Simulation summary

With transition-state theory on HSE06-D3(BJ)//r2SCAN+rVV10, we obtain for the reaction O-H* + Ru(acac)2(CO)2 → O-Ru(acac)(CO)2* + Hacac (Ru(acac)2(CO)2 = bis(acetylacetonato)dicarbonylruthenium) at a full inhibitor layer of bis(dimethylamino)dimethylsilane (bound by SiMe2(NMe2)2 + H* → SiC4H12N* + C2H7N; 0.7 per nm²) on methylated amorphous SiO2 (a model of SiOCH), with 2.8 Si-CH3 and 1.4 OH per nm² (1.45 nm² cell, gas at 10 Pa) (remark: not checked against measurements; from a constrained structure, not a true saddle; one patch of a glass that a learned potential made; the slab may have a lower form; with estimated vibrations) a log10 of the net rate per site in s⁻¹, ignoring competing reactions (150 °C) of -12.7, a log10 of the net rate per site in s⁻¹, ignoring competing reactions (250 °C) of -9.9 and a log10 of the net rate per site in s⁻¹, ignoring competing reactions (350 °C) of -8.2.